| compound | case | functional | remark | ¹⁷O C_Q [MHz] |
|---|---|---|---|---|
| amorphous In-Zn oxide (In:Zn = 5:1) | O atom (bonded to 3 In; 2.98 Å from the defect) at an O vacancy with one H 3.7 Å away (charge -1; as H on metal; the missing O was bonded to 3 In; the metals nearest to the vacant site are In at 1.9 Å, In at 2.0 Å, In at 2.4 Å, In at 2.7 Å and Zn at 4.0 Å) | LAK on r2SCAN geometries | such values missed their lab check; a learned potential made the glass; the structure isn't a minimum in HSE06; it may ionize in a larger cell; metals trap two of the electrons, and in HSE06 such forms are almost never as stable as charge +1; the sign means little, as η is near 1 | -3.93 |